{"formula": "RhInBr₆", "sg": "No. 5", "xc": "HSE06+D3", "average of the 6 shortest interatomic distances from the In site [Å]": 2.682}
{"formula": "InHgBi₂As₂", "sg": "No. 6", "xc": "PBEsol", "average of the 6 shortest interatomic distances from the In site [Å]": 3.041}
{"formula": "CaIn₂O₄", "sg": "No. 11", "xc": "r²SCAN", "average of the 6 shortest interatomic distances from the In site [Å]": 2.186}
{"formula": "SrCuInSe₃", "sg": "No. 11", "xc": "r²SCAN", "average of the 6 shortest interatomic distances from the In site [Å]": 2.781}
{"formula": "InAlTe₃", "sg": "No. 11", "xc": "r²SCAN", "average of the 6 shortest interatomic distances from the In site [Å]": 3.071}
{"formula": "LuInSi₂O₇", "sg": "No. 5", "xc": "r²SCAN", "average of the 6 shortest interatomic distances from the In site [Å]": 2.177}